Computed values

With HSE06 hybrid DFT, we obtain for Hf₀.₂₅Zr₀.₇₅O₂ in the tetragonal P42/nmc structure with Sr replacing 3.12% of the cations, charge-balanced by vacancies on 1.56% of the O sites (fully relaxed, single Zr₂₄Hf₇SrO₆₃ SQS) (remark: not checked against measurements; the tetragonal cell is distorted, and is tetragonal only on average) a calculated band gap (counting any defect levels) of 5.67 eV.
Calculations on the gas-phase dissociative electron attachment e⁻ + PO → P⁻ + O with B2GP-PLYP-D3(BJ)//ωB97X-D3(BJ) (remark: not checked against measurements) yield an E_th (thermochemical, 0 K) of 5.38 eV.
Calculations on the etch step (*N)2SiF2 + H2O(g) → (*N)SiF2(OH) + *NH (H2O breaking the Si-N back bond; once the site has reacted with 1 HF) on amorphous Si₃N₄ surface terminated with 4.3 NH₂ and 4.3 NH per nm² (cleavage of the 1.73 Å bond of the Si initially coordinated by F at 1.59 and 1.61 Å and N at 1.73 and 1.75 Å, cell area 1.16 nm²) with transition-state theory on HSE06-D3(BJ)//r2SCAN+rVV10 (remark: r2SCAN+rVV10 missed its lab check on barriers; its edge-sharing tetrahedra may be unusually reactive; one patch of a glass that a learned potential made; one site of one small amorphous model; the surface is metastable, as it has a lower form) yield a log₁₀[r(1 Torr, 25 °C)/s⁻¹] for reaction from the gas phase (r per free site) of -18.6, a log₁₀[r(1 Torr, 250 °C)/s⁻¹] for reaction from the gas phase (r per free site) of -9.9, a log₁₀[r(1 Torr, 600 °C)/s⁻¹] for reaction from the gas phase (r per free site) of -5.1, a log10 of the rate constant in s⁻¹ for reaction from the adsorbed state at 25 °C of -15.5, a log10 of the rate constant in s⁻¹ for reaction from the adsorbed state at 250 °C of -3.8 and a log10 of the rate constant in s⁻¹ for reaction from the adsorbed state at 600 °C of 2.4.
Calculations on SiI₃OC(CH₃)(CHC(CH₃)(O)) adsorbed on Co/Si-terminated CoSi(100) with r2SCAN+rVV10//rev-vdW-DF2 (remark: the same calculation in rev-vdW-DF2 missed its lab check; a lower, chelated state may have been missed; the slab's lower magnetic state isn't used) yield a chemisorption or physisorption energy (negative if bound) of -3.00 eV and an E_form relative to CH₄, H₂O, SiH₄, HI and H₂ gases of 0.49 eV.
Calculations on N segregant at the Σ11 (113)[11̄0] STGB in fcc Rh (1 solute atom per 0.84 nm²) with r2SCAN meta-GGA (remark: only its sign was checked against measurements) yield a change in ideal work of separation per segregant atom, Rice-Wang thermodynamic model, segregant remaining at its as-fractured site (negative if embrittling) of -1.43 eV and a work of separation with solute minus that without, per area (solute not moved to another surface site after cleavage) of -0.27 J/m2.
With transition-state theory on r2SCAN+rVV10, we obtain for the reaction Si-N + HBr → Si-Br + H-N of one molecule with one Si-N bond in hydrogenated amorphous silicon carbon nitride (SiCN:H) with 39 at.% H (model composition Si₃₆N₂₂C₂₈H₅₄) (attack on the Si of one SiN4 unit, at a 1.79 Å bond selected for a low-lying product, leaving N shared by 3 Si at 112° and 127° to that bond) (remark: not checked against measurements; the glass is a bond-switching model; no tunnelling or back reaction) a log10 of the frequency factor in s⁻¹ at 25 °C, zero-point term included of 12.5, a log10 of the rate constant in s⁻¹ from the pre-reaction complex at 400 °C of -17.8, a log10 of the reaction rate per bond in s⁻¹ at 400 °C, in equilibrium with the gas at 1 bar of -21.7, a log10 of the frequency factor in s⁻¹ at 400 °C, zero-point term included of 11.9, a log10 of the rate constant in s⁻¹ from the pre-reaction complex at 900 °C of -5.3 and a log10 of the reaction rate per bond in s⁻¹ at 900 °C, in equilibrium with the gas at 1 bar of -10.1.
Calculations on interstitial C in alpha-Al2O3 (R-3c) (charge +3, spin 1/2, about C1 symmetry, nucleus: O with 4 Al at 1.85 to 2.01 Å, 2.49 Å from the atom with the most spin) with HSE06 hybrid DFT (remark: a lower, rearranged state exists) yield an a_iso(¹⁷O) of -14.8 MHz, an electron–nuclear dipolar coupling constant T for ¹⁷O (A∥ = A_iso + 2T) of -5.90 MHz, a ¹⁷O NQCC of 2.39 MHz, a η_Q of 0.70, a Voronoi atomic spin population ρ of 0.034 electrons and a N_s↑ − N_s↓ in the atom's PAW sphere of 0.002 electrons.
Calculations on an O atom (neighbours In at 2.12 Å (which has 5 O), In at 2.13 Å (5 O), In at 2.21 Å (5 O), In at 2.44 Å (6 O); 1.59 Å from the defect) at an O vacancy (charge +2; the missing O was bonded to 3 In; nearest metals In at 2.3 Å, In at 2.4 Å, In at 2.5 Å, In at 2.8 Å and Ga at 3.7 Å) in indium gallium oxide (amorphous, 3 In per 1 Ga) with LAK ΔSCF on r2SCAN geometries (remark: not checked against measurements; a learned potential made the glass; without the cell's charged background, about 0.2 eV higher per unit of positive charge) yield an O 1s chemical shift in binding energy, referenced to the average of all O sites in the defect-free film of 0.47 eV.
Calculations on the reaction O-H* + MgCp2 → O-Mg(C5H5)* + CpH (first ligand exchange) on α-cristobalite SiO2(101) with 4.9 single silanols per nm² (1.63 nm² cell) with transition-state theory on r2SCAN+rVV10 (remark: this method missed its lab check on barriers; the products lie above the transition state) yield a log10 of the rate constant in s⁻¹ from the adsorbed state at 100 °C of 9.3, a log10 of the rate constant in s⁻¹ from the adsorbed state at 200 °C of 10.0, a log10 of the rate constant in s⁻¹ from the adsorbed state at 300 °C of 10.4 and a log10 of the rate constant in s⁻¹ from the adsorbed state at 400 °C of 10.8.
With optB88-vdW//rev-vdW-DF2, we obtain for the reaction AlH2Cl* → AlH2* + Cl* on Al-terminated γ-TiAl(110) (remark: the same calculation in rev-vdW-DF2 missed its lab check; a bond is so stretched that an adsorbate may be little more than its pieces) a reaction barrier measured from the adsorbed reactant of 0.52 eV.
Calculations on an isolated neutral Pd–I atom pair (most stable electronic state found within the spin-unrestricted approach) with scalar-relativistic r2SCAN yield an expectation value of the S² operator with the atoms 0.8 Å apart of 0.76, an expectation value of the S² operator with the atoms 0.9 Å apart of 0.75, an expectation value of the S² operator with the atoms 1 Å apart of 0.75, an expectation value of the S² operator with the atoms 1.1 Å apart of 0.75, an expectation value of the S² operator with the atoms 1.2 Å apart of 0.76 and an expectation value of the S² operator with the atoms 1.3 Å apart of 0.76.
Calculations on C₂H₅ overlayer on Al₃Sc(111) with both Al and Sc exposed (surface cell area 1.16 nm²) with optB88-vdW//rev-vdW-DF2 (remark: not checked against measurements) yield an adlayer formation energy per adsorbate at 0.9/nm², with gaseous CH₄ and H₂ as reference states of 0.93 eV, an adlayer formation energy per adsorbate at 1.7/nm², with gaseous CH₄ and H₂ as reference states of 0.93 eV, an adlayer formation energy per adsorbate at 3.4/nm², with gaseous CH₄ and H₂ as reference states of 0.94 eV, an adlayer formation energy per adsorbate at 5.2/nm², with gaseous CH₄ and H₂ as reference states of 1.06 eV, an adlayer formation energy per adsorbate at 6.0/nm², with gaseous CH₄ and H₂ as reference states of 1.15 eV and an adlayer formation energy per adsorbate at 6.9/nm², with gaseous CH₄ and H₂ as reference states of 1.24 eV.